Computed values

When α-elemental tin is calculated with PW91, the density of electronic states g(E) within roughly 0.4 eV on either side of the Fermi level is 0.111 states/eV per atom.
When tetragonal Co2ZrSi2 (space group I4/mmm) is calculated with revPBE, the E_form is -0.76 eV/atom.